DFT (r2SCAN) predicts that Ag1 As1 Cu2 Se4 [#31] has a ΔHf of -0.2 eV per atom.

DFT-PBEsol gives Ta2 V3 [#69] (pressure: 8 GPa) a lowest zone-centre optic mode frequency (negative when imaginary) of 60.87 1/cm.

DFT-PBEsol gives CaZnGa2 [R-3m] a direction-averaged ρλ of 14.14 10⁻¹⁶ Ω m², a resistivity–mean free path product in the basal plane of 12.99 10⁻¹⁶ Ω m², a ρ × λ parallel to the c axis of 17.19 10⁻¹⁶ Ω m², a Voigt-Reuss-Hill Poisson ratio ν_VRH of 0.247, a polycrystalline longitudinal elastic wave velocity vl of 4.364 km/s and a transverse wave speed cT in a polycrystalline solid of 2.530 km/s.

DFT (r2SCAN) gives OsIr7 [Fm-3m] a ΔHf of 0.0 eV per atom.

DFT-PBEsol gives Al3 As4 Ca4 Ga1 O4 [#1] (remark: without LO-TO splitting) a highest Γ-point phonon frequency of 652 1/cm.

r²SCAN+D3(BJ) gives TaWIr6 [P-6m2] a ΔHf of -0.6 eV per atom.

BEEF-vdW predicts that Ge1 Hf2 O8 Si1 [#12] has a hole conductivity effective mass (directional harmonic mean) of 1.848 m_e.

LAK gives Cd2 O3 Sr1 [#164] a volume per atom of 15 Å^3/atom.